First-principles data

With ωB97X-D3(BJ), we obtain for the ligand-exchange pathway from WH3Br2 + AlH3 to WH4Br + AlH2Br in the gas phase a W-H distance (new bond in the first product) of 1.68 Å, a W-H Mayer bond order (new bond in the first product) of 0.95, a Hirshfeld charge on the W in the first product of 0.39 e, a Al-Br distance (new bond in the second product) of 2.25 Å, a Al-Br Mayer bond order (new bond in the second product) of 1.18 and a Hirshfeld charge on the Al in the second product of 0.49 e.